DFT results

Task: estimate the PET-OMAD-S (machine-learned potential) result for Ni₃N₄ (space group Fd-3m) (keeping the Ni₃O₄ lattice).
Answer: G_VRH 12.52 GPa, Young's modulus (Voigt–Reuss–Hill average) 36.77 GPa, C11 200.9 GPa, C12 196.5 GPa and C44 31.86 GPa

Q: What does PBEsol give for Ba₃In₂O₅F₂ (space group I4/mmm)?
A: The C33 is 129.8 GPa, the C44 is 30.35 GPa, the isotropic Poisson ratio (VRH) is 0.330, the longitudinal wave speed c_L in a polycrystal is 4.777 km s⁻¹, the shear sound speed (polycrystalline) is 2.406 km s⁻¹ and the Debye temperature Θ_D from the average sound velocity is 315.8 K.

Task: estimate the MACE-MPA-0 (machine-learned potential) result for cuprous aluminate (space group R3m).
Answer: C44 22.64 GPa, isotropic Poisson ratio (VRH) 0.366, longitudinal wave speed c_L in a polycrystal 5.915 km s⁻¹, shear sound speed (polycrystalline) 2.715 km s⁻¹ and Debye temperature Θ_D from the average sound velocity 402.8 K

Q: What does PBE give for rubidium hexafluorohafnate (space group P-3m1)?
A: The static dielectric constant ε_0 is 9.6.